Simulation summary

When triclinic CsPuBr₅ (space group P-1, #2) is calculated with r2SCAN+rVV10 shifted to the HSE06 gap, the theoretical onset above band gap is 0.23 eV, the onset of direct absorption at 10 per μm is 2.69 eV, the direct absorption at 589 nm is 0.64 per μm and the efficiency of an ideal solar cell 0.5 μm thick by direct absorption is 18.3 %. When orthorhombic BaInSn (space group Imm2, #44) is calculated with r2SCAN meta-GGA, the interband ε2 (3 eV) is 15 and the interband ε2 (5 eV) is 5.4. When orthorhombic Ni₂Pd₃Pt₃ (space group Pmmm, #47) is calculated with r2SCAN meta-GGA, the volume is 14.2 Å³/atom. We ran r2SCAN meta-GGA on MgCo4Sn6 (space group I-42m) and found that its unscreened plasma energy of free electrons is 2.79 eV, its least unscreened plasma energy over polarisations is 2.24 eV, its lowest plasmon is 15.10 eV, its sunlight absorbed by an opaque piece is 52 %, its daylight through a 10 nm film is 21 % and its width of hyperbolic range is 0.00 eV. When tetragonal NiPtCu₆ (space group P4/mmm, #123) is calculated with r2SCAN meta-GGA, the electrons per atom (filled shells, Ni 3d) is 9.0, the band centre from the Fermi level (filled shells, Ni 3d) is -1.20 eV, the electrons per atom (filled shells, Pt 5d) is 9.3, the band centre from the Fermi level (filled shells, Pt 5d) is -3.20 eV, the electrons per atom (filled shells, Cu 3d) is 9.8 and the band centre from the Fermi level (filled shells, Cu 3d) is -2.66 eV. We ran HSE06 hybrid DFT on tetragonal Ag₂InAlSe₄ (space group I-4, #82) and found that its theoretical band gap is 1.61 eV. When tetragonal ScMg₃ (space group P4/mmm, #123) is calculated with r2SCAN meta-GGA, the width of hyperbolic range is 0.00 eV and the mean interband ε2 from 800 to 2500 nm is 32. We ran r2SCAN meta-GGA on tetragonal V₄Cr₃Al (space group P4/mmm, #123) and found that its Curie temperature is 933 K, its mean field temperature is 1360 K, its Curie Weiss temperature is -2980 K and its magnon bandwidth is 690 meV. When Sc2MgSnC (space group P4/mmm) is calculated with HSE06 hybrid DFT, the theoretical band gap with spin-orbit coupling is 0.00 eV. When TlCeBr4 (space group C2/c) is calculated with HSE06 hybrid DFT, the sizes of the largest moments within atomic spheres (Ce) is 0.98 μB. When trigonal Ba₂CdZnO₂Te₂ (space group P3m1, #156) is calculated with r2SCAN + spin-orbit coupling, the valence spin splitting is 0.00 meV, the conduction spin splitting is 6 meV and the conduction spin splitting coefficient α is 0.36 eV Å. When TiPd4Zn2Ga (space group P4/mmm) is calculated with r2SCAN meta-GGA, the mean Bader charge (Ti) is 1.53 e, the mean Bader charge (Pd) is -0.71 e, the mean Bader charge (Zn) is 0.37 e and the mean Bader charge (Ga) is 0.58 e. When orthorhombic Y₂PtCu (space group Pmc2₁, #26) is calculated with r2SCAN meta-GGA, the unscreened plasma energy of free electrons is 3.29 eV, the least unscreened plasma energy over polarisations is 2.88 eV, the lowest plasmon is 12.66 eV, the plasmonic quality −ε1/ε2 at 633 nm is 0.42, the sunlight absorbed by an opaque piece is 41 % and the daylight through a 10 nm film is 38 %. When trigonal Pb₃Mn₅V₂O₁₆ (space group P-3m1, #164) is calculated with r2SCAN+U, the bulk over shear modulus is 2.72, the longitudinal sound speed is 5.39 km/s, the transverse sound speed is 2.68 km/s, the mean sound speed is 3.01 km/s, the Debye temperature is 386 K and the minimum lattice thermal conductivity is 1.1 W/(m K). When monoclinic KSbSeS (space group C2, #5) is calculated with r2SCAN+rVV10, the mean Bader basin volume (K) is 21.5 Å³, the mean Bader basin volume (Sb) is 28.3 Å³, the mean Bader basin volume (Se) is 37.5 Å³ and the mean Bader basin volume (S) is 34.8 Å³. We ran r2SCAN meta-GGA on CsCl-type ZrZn and found that its colour CIELAB (L*) is 80, its colour CIELAB (a*) is -3, its colour CIELAB (b*) is 5 and its colour CIELAB (C*) is 6.